First-principles data

| Compound | Space group | System | Functional | Remark | Result | measured |
|---|---|---|---|---|---|---|
| rhombohedral sodium lanthanum titanate (NaLaTi2O6) | R3, rhombohedral | - | DFT-r2SCAN | - | lowest optical phonon at the zone centre (negative if imaginary) 42.00 cm⁻¹; mean electronic relative permittivity 5.679; long-wavelength refractive index (mean over directions) 2.383; birefringence (extraordinary less ordinary index) -0.055 | - |
| rhombohedral Ba2SSe | R-3m, rhombohedral | - | revPBE0 | - | calculated smallest direct gap 3.935 eV | - |
| rhombohedral Ge7Si3 | R3m, rhombohedral | - | MACE-MPA-0 (machine-learned potential) | - | bulk modulus 76 GPa | - |
| tetragonal Sr2CuInO3S | P4/nmm, tetragonal | - | r2SCAN+D3(BJ)-ATM | without LO-TO splitting | highest zone-center phonon 666 cm⁻¹ | - |
| PtNi5 | P-6m2 | +1.5% biaxial strain in the (0001) plane | HSEsol | - | calculated band gap 0.0 eV | - |
| trigonal barium metatantalate (BaTa2O6) | P-31m, trigonal | (0001) in-plane biaxial strain of +1.6% | mBJ | - | calculated band gap 5.4 eV | unstrained BaTa2O6 (orthorhombic): band gap 4.1 eV |
| orthorhombic TaRuIrCu | Pmmm, orthorhombic | - | SevenNet-l3i5 (machine-learned potential) | doubtful: it relaxed to a cell whose proportions differ from the given one's by over 8% | formation energy -0.3 eV per atom | - |
| tetragonal CaLaPd | I4mm, tetragonal | - | MACE-MPA-0 (machine-learned potential) | - | volume 30 Å³ per atom | - |
| orthorhombic Lu3GeSe2 | Immm, orthorhombic | - | DFT-HSE06 | - | volume 23 Å³ per atom | - |
| monoclinic ScGe2SbSeS4 | Cm, monoclinic | - | HSE12+SOC | - | electron effective mass 0.44 electron masses | - |
| hexagonal NaGaSn | P6_3/mmc, hexagonal | - | SevenNet-l3i5 (machine-learned potential) | doubtful: it relaxed to a cell whose proportions differ from the given one's by over 8% | shear modulus (Hill average) 8.64 GPa; Young's modulus (Hill average) 22.97 GPa; elastic constant C11 66.26 GPa; elastic constant C12 33.54 GPa; elastic constant C13 18.36 GPa; elastic constant C33 13.73 GPa | - |
| InAl5As6 | C222 | - | DFT-PBEsol | - | hole mass (harmonic mean over directions) 0.255 m_e; shear modulus (Hill average) 36.87 GPa; Young's modulus (Hill average) 93.95 GPa; Poisson's ratio (Hill average) 0.274; Vickers hardness (empirical estimate) 5.567 GPa | - |